Simulation summary

Within r2SCAN, monoclinic ZnSc8Ti9N18 (C2/m) is found to have a bulk modulus B0 of 253 GPa.
KTlSe (Pnma) was studied in r2SCAN+rVV10, where its volume equals 32.6 Å^3/atom.